Calculated properties

With PBEsol on HSE06 geometries, we obtain for O on N's site next to a vacancy of B in BN (F-43m) (charge -1, spin 1/2, about Cs symmetry, nucleus: B with 4 N at 1.51 to 1.59 Å, 1.51 Å from the atom with the most spin) an isotropic component of the boron-11 hyperfine interaction of -11.0 MHz, a ¹¹B anisotropic hyperfine constant b (A∥ = a + 2b) of 1.82 MHz, a ¹¹B quadrupolar coupling constant C_Q of 0.51 MHz and a Voronoi spin population of the atom of -0.002 electrons.